Computed values

With r2SCAN, we obtain for Ag$_{8}$Cu$_{8}$Hg$_{8}$Ge$_{7}$VS$_{32}$ in I-4 a crystal density of 5.53 g cm⁻³, an energy relative to competing phases of 18 meV atom⁻¹ and a cohesive energy of 3.23 eV per atom.
With r2SCAN, we obtain for Al$_{2}$RuO$_{6}$ in P4$_{2}$/mnm a crystal density of 4.91 g cm⁻³, an energy relative to competing phases of 50 meV atom⁻¹, a cohesive energy of 5.59 eV per atom and a total density of states (TDOS) at E$_{F}$ of 0.21 per eV per atom.
With r2SCAN, we obtain for Ag4CuIr3(SO4)8 in P-1 a crystal density of 5.07 g cm⁻³, an energy relative to competing phases of 3 meV atom⁻¹, a cohesive energy of 4.25 eV per atom and a total density of states (TDOS) at E$_{F}$ of 0.18 per eV per atom.
Calculations on TlDy6S4 in Cmcm with r2SCAN yield a crystal density of 8.47 g cm⁻³, an energy relative to competing phases of -10 meV atom⁻¹ and a total density of states (TDOS) at E$_{F}$ of 0.43 per eV per atom.
With r2SCAN, we obtain for ThHf$_{4}$N$_{6}$ in Cmcm a crystal density of 12.27 g cm⁻³, an energy relative to competing phases of -13 meV atom⁻¹, a cohesive energy of 7.39 eV per atom and a total density of states (TDOS) at E$_{F}$ of 0.27 per eV per atom.
With r²SCAN+rVV10, we obtain for Tl$_{2}$PbS$_{2}$ in P-3m1 a crystal density of 7.87 g cm⁻³, an energy relative to competing phases of 4 meV atom⁻¹ and a cohesive energy of 3.29 eV per atom.
With r²SCAN+rVV10, we obtain for ordered ZnSe$_{0.8}$S$_{0.2}$ in R3m a crystal density of 5.14 g cm⁻³, an energy relative to competing phases of 8 meV atom⁻¹ and a cohesive energy of 3.08 eV per atom.
With r²SCAN+rVV10, we obtain for Cs2GeCl6 in Fm-3m a crystal density of 3.50 g cm⁻³, an energy relative to competing phases of -62 meV atom⁻¹ and a cohesive energy of 3.24 eV per atom. In the lab, it shows a density of 3.45 g/cm³ ((NH4)2PtCl6 type, single crystal).
Calculations on Y$_{3}$Cu$_{4}$Ge$_{4}$ in Immm with r2SCAN yield a crystal density of 7.00 g cm⁻³, an energy relative to competing phases of -21 meV atom⁻¹, a cohesive energy of 4.64 eV per atom and a total density of states (TDOS) at E$_{F}$ of 0.19 per eV per atom.
Calculations on Sn$_{2}$O$_{3}$ in R-3 with optB86b-vdW yield a crystal density of 5.53 g cm⁻³ and an energy relative to competing phases of 49 meV atom⁻¹.
Calculations on Zr$_{6}$C$_{5}$ in C2/m with r2SCAN yield a crystal density of 6.39 g cm⁻³, an energy relative to competing phases of -15 meV atom⁻¹, a cohesive energy of 7.54 eV per atom and a total density of states (TDOS) at E$_{F}$ of 0.23 per eV per atom.
Calculations on Pb$_{16}$Ti$_{15}$TaO$_{48}$ in I4mm with r2SCAN yield a crystal density of 7.90 g cm⁻³, an energy relative to competing phases of 11 meV atom⁻¹, a cohesive energy of 5.78 eV per atom and a total density of states (TDOS) at E$_{F}$ of 0.09 per eV per atom.
With HSE06, we obtain for SrCa$_{3}$Ti$_{4}$O$_{12}$ in Pm a crystal density of 4.34 g cm⁻³ and an energy relative to competing phases of 10 meV atom⁻¹.
Calculations on ScHf in P-6m2 with PBEsol yield a crystal density of 8.35 g cm⁻³, an energy relative to competing phases of 22 meV atom⁻¹ and a total density of states (TDOS) at E$_{F}$ of 1.48 per eV per atom.
With r2SCAN, we obtain for Bi$_{2}$SnSe$_{4}$ in R-3m a crystal density of 6.87 g cm⁻³, an energy relative to competing phases of 12 meV atom⁻¹ and a cohesive energy of 2.99 eV per atom.
With r²SCAN+rVV10, we obtain for V$_{5}$S$_{8}$ in C2/m a crystal density of 3.82 g cm⁻³, an energy relative to competing phases of -22 meV atom⁻¹ and a cohesive energy of 5.01 eV per atom. Measurements on it find a density of 3.9 g/cm³ (single crystal, F2/m setting, measured density).